Calculated properties

PBEsol ΔSCF on r2SCAN+rVV10 geometries predicts that a Ti atom (bonded to 4 O, and to O of the surface) of intact adsorbed Ti(OEt)4 on (0001)-oriented α-Al2O3 with its surface hydroxylated to 15.3 bridging OH per nm² (surface concentration Γ = 0.73 nm⁻²) (remark: its lab check passed, but had no case like this; its calibration, in a metal, may not carry over; less sure, as electrons probably drifted into a level that the hole pulls down; less sure for a transition metal in a compound) has a Ti 2p3/2 binding energy (referenced to the vacuum level of the adsorbate-free surface, calibrated to one measured line) of 461.75 eV. r2SCAN gives an Al-on-As antisite defect in zincblende AlAs (spin-polarized, total moment 1 μB at charge state -1 and 0 μB at charge state -2) a total mass-weighted distortion ΔQ (-1/-2) of 2.36 amu^½ Å and a peak atomic displacement for the -1/-2 charge-state pair of 0.12 Å. r2SCAN+rVV10 gives CF2 adsorbed on fluorinated wurtzite ZnO(0001), with 5.6 bridging F per nm² (coverage 0.92 per nm², intact) (remark: the slab has an unscreened polarization field; a bond of the surface opens) a slab deformation energy of 1.72 eV, an adsorbate preparation energy of 0.68 eV, an interaction energy of adsorbate and substrate frozen in their adsorbed geometries of -4.71 eV, an E_ads,nl (nonlocal dispersion part of the adsorption energy) of -0.23 eV, a change in vibrational zero-point energy (ZPE) due to adsorption of 0.09 eV and a highest harmonic wavenumber of the adsorbate of 1165 cm⁻¹. LAK on r2SCAN geometries predicts that an In atom (bonded to 5 O; 3.81 Å from the defect) at an O vacancy with one H 2.2 Å away (charge -1; as H on metal; the missing O was bonded to 4 Zn; the metals nearest to the vacant site are Zn at 1.6 Å, Zn at 1.6 Å, Zn at 1.9 Å, Zn at 2.3 Å and Zn at 3.4 Å) in In-Zn-O in the amorphous phase (In:Zn at. ratio 1:5) (remark: such values missed their lab check, which had only other elements; a learned potential made the glass; it may ionize in a larger cell; metals trap two of the electrons, and in HSE06 such forms are almost never as stable as charge +1) has a ¹¹⁵In NQCC (C_Q) of 245 MHz. detailed balance with unit sticking on optB88-vdW//rev-vdW-DF2 gives Al(N(CH3)2)2(CH3) on Al3Ti (110) with Al termination (remark: the same calculation in rev-vdW-DF2 missed its lab check on binding energies) a log10(k_des/s⁻¹) at 300 °C of -2.3 and a log10(k_des/s⁻¹) at 400 °C of 1.0. r2SCAN+rVV10 gives a single Pt adatom on W(110) under 1.5% of biaxial compression (remark: this method missed its lab check on metal adatoms) an E_ads (vs. isolated atom, negative = bound) of -6.921 eV. optB88-vdW//rev-vdW-DF2 gives the reaction Al(N(CH3)2)2(acac)* → Al(N(CH3)2)2* + acac* on Al/Cu-terminated θ-CuAl2(101) (acac: acetylacetonate) (remark: this method puts whole depositions too far uphill) a reaction energy at infinite separation of the adsorbed species of 0.55 eV. PBEsol gives a perovskite-type SrTiO3/CaTiO3 superlattice with (110) interfaces (1 and 3 cation planes in turn, stress-free, space group Pcc2, pseudocubic axes a ≤ b) (remark: not checked against measurements; the cell is polar, so this may be a frozen ferroelectric's response; omits the quantum motion that keeps real SrTiO3 non-polar) a polarization estimated from nominal ionic charges of 26.0 μC/cm². LAK on r2SCAN geometries gives an O atom (bonded to 1 Ga and 3 Zn; 2.88 Å from the defect) at an O vacancy holding one H (charge +1; as H on metal; the missing O was bonded to 1 In, 1 Ga and 1 Zn; nearest metals Ga at 1.7 Å, Zn at 1.8 Å, In at 2.3 Å, Zn at 3.4 Å and In at 3.5 Å) in amorphous multicomponent oxide with In, Ga and Zn cations in a mole ratio of 5:1:3 (remark: such values missed their lab check; a learned potential made the glass) a nuclear quadrupole coupling constant C_Q of ¹⁷O of -3.32 MHz. G0W0@ωB97X-D3(BJ)//ωB97X-D3(BJ) gives gaseous AlCl3(thf) (name: trichloro(tetrahydrofuran)aluminium) (remark: not checked against measurements) an electron binding energy of occupied level 20, numbered downward from the highest with degenerate levels taken together of 24.4 eV, an electron binding energy of occupied level 21, numbered downward from the highest with degenerate levels taken together of 25.2 eV, an electron binding energy of occupied level 22, numbered downward from the highest with degenerate levels taken together of 26.5 eV and an electron binding energy of occupied level 23, numbered downward from the highest with degenerate levels taken together of 33.9 eV. LAK on r2SCAN geometries predicts that an O atom (bonded to 1 In and 3 Zn; 3.32 Å from the defect) at an O vacancy (charge +2; the missing O was bonded to 2 In and 2 Zn; nearest metals In at 2.1 Å, In at 2.2 Å, Zn at 2.4 Å, Zn at 2.7 Å and Zn at 3.3 Å) in amorphous In-Zn oxide (In:Zn = 1:1) (remark: such values missed their lab check; a learned potential made the glass) has a nuclear quadrupole coupling constant C_Q of ¹⁷O of 2.82 MHz. RPBE on rescaled r2SCAN geometries gives the Ti_Ru–S_Ru defect pair in Ru [No. 194] (96-site cell, d_pair = 3.75 Å, site-to-site distance 4.27 Å, 3 host neighbors in common) (remark: the same calculation in r2SCAN missed its lab check on indium's pairs in Cu and Ag) a binding energy (positive for attraction) of -0.008 eV. r2SCAN + defect scattering theory predicts that a Si-site vacancy neighboring the N interstitial in TiSi2 [No. 63] (vacancy on the 4c Si site whose nearest neighbor is Si at 2.51 Å, in a hole beside the vacant site) (remark: not checked against measurements) has a direction-averaged residual resistivity per atomic percent in the dilute limit of 73.0 μΩ cm per at.%, a specific residual resistivity along the a axis (dilute limit) of 31.2 μΩ cm per at.%, a specific residual resistivity along the b axis (dilute limit) of 137 μΩ cm per at.% and a Δρ0,c per at.% in the dilute limit of 51.2 μΩ cm per at.%. HSE06 gives H_i close to the Ge(001)–Al2O3 boundary (5.8 Å into the amorphous Al2O3 from interface 2, the lower (001) face of Ge against Al2O3, bonded to 1 O at charge +1, bonded to 2 Al at charge -1, Fermi level at the VBM of Ge, against H2 molecules) (remark: one site in one model; includes a wider rearrangement of the stack; not checked against measurements) a defect formation energy E_f for q = +1 of -1.21 eV. r2SCAN on r2SCAN+rVV10 geometries gives a slab model of the orthorhombic Pca21 Hf0.5Zr0.5O2 (001) surface (free-standing, 6 cation layers) (polar axis c, Hf and Zr in alternate planes, 1×2 cell, with 2 × (OH⁻ added on the positive face and H⁺ added on the negative face), doped with 1 Y for Hf and 1 interstitial H per 53 Å² cell, dopants in the outermost cation layer at the polarization's negative face) (remark: not checked against measurements) an incorporation energy of Y from bixbyite Y2O3 and H2O, with monoclinic HfO2 as by-product of -1.627 eV per Y. r2SCAN on HSE06 geometries predicts that F on O's site next to Ti on Hf's site in HfO2 [Pca21] (charge -1, spin 1, on the O site with 3 Hf at a mean 2.10 Å, about C1 symmetry, nucleus: O with 3 Hf at 2.10 to 2.16 Å and 1 Ti at 2.16 Å, 2.16 Å from the atom with the most spin) (remark: the electron may be partly the host's own; in a test radical the isotropic part was over 25% off the all-electron value) has an isotropic ¹⁷O hyperfine constant A_iso of 0.58 MHz and an A_dip(¹⁷O) (A∥ = A_iso + 2A_dip) of 0.58 MHz.